compound; space group; theory; heat of formation [eV per atom]
monoclinic Li₄CuTeO₆; C2; r2SCAN+U; -1.79